crystal; symmetry; case; measured; theory; remark; result
cesium barium chromium chloride (CsBaCrCl₆); P312; -; -; r²SCAN+U+rVV10; -; "electron DOS effective mass 10 mₑ; conduction-band effective DOS at 300 K 8.2e+20 cm⁻³; energy of the next same-spin conduction band above the lowest conduction band 0.00 eV; energy of the opposite-spin conduction band minimum above the CBM 1.34 eV; effective mass of a hole (m*h) 13 mₑ; density of states effective mass of holes 9.4 mₑ"
Ti3Nb3Ge2Si; P-62m; -; -; r2SCAN meta-GGA; -; "average Ti Bader charge 1.15 e; average Nb Bader charge 0.59 e; average Ge Bader charge -1.63 e; average Si Bader charge -1.97 e"
AsSe₂; C2/m; -; -; r²SCAN+rVV10; -; single-crystal elastic constant C46 -4.0 GPa
C26H16CuN4O4; P-1; -; -; r²SCAN+rVV10; -; "G 7.9 GPa; elastic modulus 20.8 GPa; Poisson's ratio (μ) 0.32; crystallographic density Dx 1.62 g/cc; bulk modulus under hydrostatic loading 11.9 GPa; universal anisotropic index 29"
lead nickel fluoride (PbNi₂F₆); P-31m; -; -; r²SCAN+U; -; net magnetization 0.00 μB/atom
lead mercury iodide (PbHgI₂); R3m; -; -; r²SCAN+rVV10; -; energy spacing of the two uppermost valence bands 1.24 eV
C₁₃H₉BCl₃N; P-1; -; -; HSE06 hybrid DFT; -; "calculated direct band gap 2.53 eV; calculated fundamental gap including spin–orbit effects 2.53 eV"
Y₅Ir₂Ag intermetallic; I4/mcm; -; -; r2SCAN meta-GGA; -; "absorption cross section per particle volume (C_abs/V) for a small sphere immersed in water, 400 to 700 nm 20 μm²/μm³; absorption cross section per particle volume (C_abs/V) for a small sphere immersed in water, 700 to 1350 nm 4.7 μm²/μm³"
B₂Ni₃O₈Pt; C2/m; -; -; HSE06 hybrid DFT; -; "calculated direct band gap 3.68 eV; calculated fundamental gap including spin–orbit effects 3.62 eV"
neodymium samarium copper oxide (NdSm₃Cu₂O₈); P4mm; -; -; HSE06 hybrid DFT; 4f levels left out; calculated direct band gap 2.88 eV
bismuth mercury iridium oxide (Bi₂HgIrO₈); Cmmm; -; -; r2SCAN meta-GGA; -; "shortest Ir–O bond length 1.92 Å; shortest Hg–O bond length 2.09 Å; shortest Bi–O bond length 2.20 Å"
La₃Ru₂In₃ intermetallic; C2/m; -; -; r2SCAN meta-GGA; -; electronic DOS at the Fermi energy 0.50 per eV per atom
cesium zinc tin selenide (Cs₂ZnSn₃Se₈); P2₁2₁2₁; -; band gap 2.12 eV (orthorhombic); r²SCAN+rVV10; -; calculated bandgap energy 1.51 eV
CrMn₂Rh₉ intermetallic; P4/mmm; -; -; r2SCAN meta-GGA; -; "EFG tensor eigenvalue Vzz for Cr -0.41 ×10²¹ V/m²; EFG asymmetry (Cr) 0.00; size of the Cr NMR quadrupolar coupling CQ 1.50 MHz; highest Cr NQR frequency 0.751 MHz; EFG tensor eigenvalue Vzz for Mn -0.73 ×10²¹ V/m²; EFG asymmetry (Mn) 0.00"
Np2PuS6; Immm; -; -; HSE06 hybrid DFT; -; calculated direct band gap 1.36 eV
ScHf₅Ir₆ intermetallic; Immm; 193Ir Mössbauer spectrum; -; r2SCAN meta-GGA; -; average isomer shift relative to Ir metal 1.07 mm/s
Zr₈Bi intermetallic; I4/mmm; -; -; r2SCAN meta-GGA; -; E_f -0.10 eV per atom
Nb₂VRu intermetallic; P4/mmm; -; -; r2SCAN meta-GGA; -; "size of the V NMR quadrupolar coupling CQ 2.66 MHz; highest V NQR frequency 0.570 MHz; EFG tensor eigenvalue Vzz for Ru 6.65 ×10²¹ V/m²; EFG asymmetry (Ru) 0.00; size of the Ru NMR quadrupolar coupling CQ 74.0 MHz; highest Ru NQR frequency 22.2 MHz"
yttrium platinum boride (YPtB₄); I4/mmm; -; -; r2SCAN meta-GGA; -; "average Y Bader charge 1.90 e; average Pt Bader charge -0.78 e; average B Bader charge -0.28 e"
Ba₂PdBi₃ intermetallic; Pmm2; -; -; r²SCAN+rVV10; -; "G 10.3 GPa; elastic modulus 28.5 GPa; Poisson's ratio (μ) 0.38; crystallographic density Dx 7.94 g/cc; bulk modulus under hydrostatic loading 36.0 GPa; universal anisotropic index 6.6"
Ti4CN3; Pm-3m; -; -; r2SCAN meta-GGA; -; electronic DOS at the Fermi energy 0.36 per eV per atom
HfTiMnIn intermetallic; P4mm; -; -; r2SCAN meta-GGA; -; "normalized volume derivative of the magnetic moment, (V/M)(dM/dV) 2.14; bulk modulus under hydrostatic loading 92.7 GPa"
lanthanum palladium platinum germanide (La₃Pd₂Pt₂Ge₄); Immm; -; -; r2SCAN meta-GGA; -; average volume per atom 21.4 Å³ per atom
yttrium zinc selenide (Y₆ZnSe₅); C2/m; -; -; r2SCAN meta-GGA; -; "interband ε2 at 0.5 eV 22; interband ε2 at 0.75 eV 16; interband ε2 at 1 eV 19; interband ε2 at 1.25 eV 16; interband ε2 at 1.5 eV 11; interband ε2 at 2 eV 7.8"